Simulation summary

formula	functional	remark	result
Pt(100) on top of Hf<sub>2</sub>Ge(112), coincidence cell 3	r²SCAN+rVV10	-	work of separation W<sub>sep</sub> 5.64 J m-2; shortest interatomic distance across the interface 2.48 Å; contact potential difference Φ(Pt) − Φ(Hf<sub>2</sub>Ge) 2.66 eV
AgI(111)B on top of MoSe<sub>2</sub>(0001)	r²SCAN+rVV10	-	work of separation W<sub>sep</sub> 0.289 J m-2; shortest interatomic distance across the interface 2.72 Å; dipole-induced potential shift at the interface 0.736 eV
Sn(110) on top of cubic ZnS(110)	r²SCAN+rVV10	this method failed a lab check: work of separation	work of separation W<sub>sep</sub> 0.629 J m-2
MoSi<sub>2</sub>(110) on top of PtIn<sub>2</sub>(111)	r²SCAN+rVV10	-	work of separation W<sub>sep</sub> 1.87 J m-2; shortest interatomic distance across the interface 2.62 Å; contact potential difference Φ(MoSi<sub>2</sub>) − Φ(PtIn<sub>2</sub>) -0.103 eV